First-principles data

Task: estimate the r²SCAN on HSE06 geometries result for lithium replacing gallium paired with phosphorus replacing nitrogen in wurtzite GaN (charge +1, spin 1/2, about C1 symmetry, nucleus: Ga with 3 N at 1.88 to 1.90 Å, 2.94 Å from the atom with the most spin) (remark: this charge is never the stable one; the isotropic part lacks core polarization; in a test radical the isotropic part was over 25% off the all-electron value).
Answer: A_iso(⁶⁹Ga) 8.48 MHz and ⁶⁹Ga anisotropic hyperfine parameter b (A∥ = a + 2b) 7.89 MHz

Task: estimate the PBEsol on HSE06 geometries result for calcium replacing gallium paired with an oxygen monovacancy in beta-Ga2O3 (charge +2, spin 1/2, on the Ga site with 4 O at a mean 1.84 Å and the O site with 3 Ga at a mean 1.91 Å, about C1 symmetry, nucleus: Ga with 6 O at 1.92 to 2.08 Å, 2.06 Å from the atom with the most spin) (remark: the isotropic part lacks core polarization).
Answer: A_iso(⁶⁹Ga) -47.6 MHz and ⁶⁹Ga anisotropic hyperfine parameter b (A∥ = a + 2b) -0.40 MHz